Calculated properties

boundary diffusion of Al in hcp Ru along the (101̄3)[12̄10] symmetric tilt boundary by RPBE (remark: the same calculation in r2SCAN missed its lab check) → segregation energy from its most stable site in bulk Ru (negative if bound) -0.49 eV